Computed values

| formula | space group | case | functional | remark | E − E(P3m1 order, 20% unlike pairs) [meV per atom] |
|---|---|---|---|---|---|
| MgHg4S5 | P3m1 | P3m1 ordering, 10% unlike pairs | r²SCAN+D4 | doubtful: it includes the strain energy of another functional's geometry | -1.159 |